DFT results

When trigonal CsFeS<sub>2</sub>O<sub>8</sub> in P-3 is calculated with PBEsol+DMFT (remark: not the ground state), the max. long-lived d moment (PM state) is 4.726 μ_B and the maximum equal-time d-shell moment is 4.751 μ_B.
When tetragonal Fe<sub>3</sub>Pt<sub>4</sub>Cu in P4/mmm is calculated with PBEsol+DMFT, the max. long-lived d moment (PM state) is 2.585 μ_B and the maximum equal-time d-shell moment is 2.818 μ_B.
We ran PBEsol+DMFT on monoclinic Zr<sub>3</sub>TaCr<sub>8</sub> in Cm and found that its max. long-lived d moment (PM state) is 0.207 μ_B and its maximum equal-time d-shell moment is 2.076 μ_B.
We ran PBEsol+DMFT on B2 RhIn and found that its max. long-lived d moment (PM state) is 0.081 μ_B and its maximum equal-time d-shell moment is 1.143 μ_B.
We ran PBEsol+DMFT on cubic V<sub>4</sub>AlSe<sub>8</sub> in F-43m and found that its max. long-lived d moment (PM state) is 1.071 μ_B and its maximum equal-time d-shell moment is 2.089 μ_B.
We ran PBEsol+DMFT on a neutral Al-on-Co antisite defect in tetragonal CoNi<sub>2</sub>AgAl<sub>4</sub> in P4/mmm (32-atom cell) and found that its max. long-lived d moment (PM state) is 0.312 μ_B and its maximum equal-time d-shell moment is 1.313 μ_B.
We ran PBEsol+DMFT on CoPtNi2 in P4/mmm and found that its max. long-lived d moment (PM state) is 1.378 μ_B and its maximum equal-time d-shell moment is 1.809 μ_B.
We ran PBEsol+DMFT on the monoclinic PtNi<sub>2</sub>(100) surface in C2/m (3.9 Å film) and found that its max. long-lived d moment (PM state) is 0.830 μ_B, its maximum equal-time d-shell moment is 1.070 μ_B and its ratio of the quasiparticle effective mass to the band mass is 2.743.